harmonic transition-state theory on r²SCAN+rVV10//rev-vdW-DF2 run on reaction Rh(C2H4)2(acac)* → Rh(CH3C(O)CHC(CH2)O)(C2H4)2* + H* on Rh(111) precovered with 6.4 CH3 per nm², 1.57 nm² cell, acac: acetylacetonate (remark: the same calculation in rev-vdW-DF2 missed its lab check on clean surfaces' barriers; the barrier may be too high, as the path starts above the reactants' lowest state; the slab's lower magnetic state isn't used; may be too fast, as any rise to the separated fragments isn't counted) finished: log10(k_f/s⁻¹) at 200 °C = 4.7, log10(k_f/s⁻¹) at 300 °C = 5.7, log10(k_f/s⁻¹) at 400 °C = 6.4
harmonic transition-state theory on optB88-vdW//rev-vdW-DF2 run on the reaction (CH3)3CNH2* → CH3C(CH2)(CH3)NH2* + H* on Ru(0001) precovered with 4.9 C2H5 per nm², 1.02 nm² cell (remark: the same calculation in rev-vdW-DF2 missed its lab check on clean surfaces' barriers; the layer rearranges into a higher form than its reference, and a lower one may exist; the layer has a lower arrangement that the search missed; the search may have missed a lower arrangement of the layer; may be too fast, as any rise to the separated fragments isn't counted) finished: log10(k_f/s⁻¹) at 200 °C = 4.8, log10(k_f/s⁻¹) at 300 °C = 6.1, log10(k_f/s⁻¹) at 400 °C = 7.0